Simulation summary

r2SCAN meta-GGA run on two-Si-coordinated N dangling bond near the interface of nitrogen-incorporated SiO2 on Si0.75Ge0.25(110) strained to match Si, 0.3 Å into the amorphous SiO2 from interface 2, total charge -1, reaction: N-H + H in a bond of the channel → bare N + H2 (remark: one path at one site in one model; the bonds that change differ from those named; not checked against measurements) finished: forward barrier = 1.20 eV, reverse barrier = 0.70 eV, reaction energy (final less initial state) = 0.51 eV
r²SCAN+rVV10 run on unsaturated bond on a Si atom bonded to three other Si atoms, close to the interface of HfO2 on Si(001), 0.6 Å into the Si from interface 1, the upper (001) face of Si against HfO2, total charge 0, reaction: Si-F + H2O → Si-OH + HF (remark: one path at one site in one model; the bonds that change differ from those named; an end point may not be fully relaxed; not checked against measurements) finished: forward barrier = 0.93 eV
r2SCAN meta-GGA run on vacancy on an O site near the interface of SiO2 with polar-face 4H-SiC (structure model 3), 0.7 Å into the amorphous SiO2 from interface 1, the Si face, (0001), of 4H-SiC against SiO2, total charge 0, reaction: among the atoms of Si-Si + H2, a step that breaks H-H and forms Si-H and Si-H (remark: one path at one site in one model; a more direct path may be much lower; not checked against measurements) finished: forward barrier = 1.23 eV, reverse barrier = 3.21 eV
r2SCAN meta-GGA run on regular Al–O bond, near-interface, Al2O3 on In0.5Ga0.5As(001) with As termination, 1.0 Å into the amorphous Al2O3 from interface 1, the upper As-terminated (001) face of In0.5Ga0.5As against Al2O3, total charge 0, reaction: Al-O + NH3 → Al-NH2 + H-O (remark: one path at one site in one model; the bonds that change differ from those named; an end point may not be fully relaxed; not checked against measurements) finished: forward barrier = 2.84 eV
r2SCAN meta-GGA run on V_O near the interface of m-HfO2 (001) over amorphous SiO2, 0.8 Å into the monoclinic HfO2 from interface 2, total charge +2, reaction: H in the O vacancy + H on a nearby anion → the vacancy + H2 (remark: one path at one site in one model; not checked against measurements) finished: forward barrier = 1.13 eV, reverse barrier = 0.05 eV, reaction energy (final less initial state) = 1.08 eV
RPBE run on SiO2 on Si0.5Ge0.5(001) coherently strained to Si, Si dangling bond (backed by two Si and one Ge, a model of the Pb1 centre) near the interface, 1.0 Å into the Si0.5Ge0.5 from interface 1, total charge 0, reaction: Si-H → bare Si + H on a nearby anion (remark: one path at one site in one model; the same calculation in HSE06 missed its lab check) finished: forward barrier = 2.41 eV, reverse barrier = 0.23 eV, reaction energy (final less initial state) = 2.17 eV
HSE06 hybrid DFT run on dangling bond on a germanium atom with two Ge and one O nearest neighbors, in the vicinity of the HfO2/Ge(001) interface, 0.4 Å into the Ge from interface 2, the lower (001) face of Ge against HfO2, total charge 0, reaction: Ge-H → H in one of that atom's back bonds (remark: one path at one site in one model; not checked against measurements) finished: forward barrier = 1.52 eV, reverse barrier = 0.59 eV, reaction energy (final less initial state) = 0.93 eV
HISS run on normal Si-N bond in the near-interface region of Si3N4 on the polar faces of Al0.25Ga0.75N, 1.1 Å into the amorphous Si3N4 from interface 2, the N face, (000-1), of Al0.25Ga0.75N against Si3N4, total charge 0, reaction: Si-N + H2O → Si-OH + H-N (remark: one path at one site in one model; the bonds that change differ from those named; an end point may not be fully relaxed; may include a change elsewhere in the stack; more than one step, with one saddle converged; not checked against measurements) finished: forward barrier = 1.90 eV
r2SCAN meta-GGA run on O vacancy near the HfO2/SiO2/Si0.5Ge0.5(001) interface (Si0.5Ge0.5 strained to Si), 0.3 Å into the Si0.5Ge0.5 from interface 1, the upper (001) face of Si0.5Ge0.5 against SiO2, total charge +1, reaction: Si-H-Si → Si-Si + H on a nearby anion (remark: one path at one site in one model; not checked against measurements) finished: forward barrier = 2.21 eV
r2SCAN meta-GGA run on a regular Si-O bond near the interface of SiO2 on Si(001), 0.7 Å into the amorphous SiO2 from interface 1, total charge 0, reaction: among the atoms of Si-O + HCl, a step that breaks Cl-H and forms Si-Cl and O-H (remark: one path at one site in one model; a more direct path may be much lower; not checked against measurements) finished: forward barrier = 1.67 eV, reverse barrier = 0.18 eV
RPBE run on O vacancy near the HfO2/SiO2/Si0.75Ge0.25(001) interface (Si0.75Ge0.25 strained to Si), 0.7 Å into the amorphous SiO2 from interface 1, the upper (001) face of Si0.75Ge0.25 against SiO2, total charge 0, reaction: Si-Si + HF → Si-F + H-Si (remark: one path at one site in one model; not checked against measurements) finished: forward barrier = 1.15 eV
HISS run on oxygen vacancy (V_O) in the vicinity of the HfO2/GaN(0001) interface, 0.8 Å into the amorphous HfO2 from interface 1, the Ga face, (0001), of GaN against HfO2, total charge +2, reaction: H in the O vacancy + H on a nearby anion → the vacancy + H2 (remark: one path at one site in one model; may include a change elsewhere in the stack; the reactants have a lower arrangement; not checked against measurements) finished: forward barrier = 1.48 eV, reaction energy (final less initial state) = 1.05 eV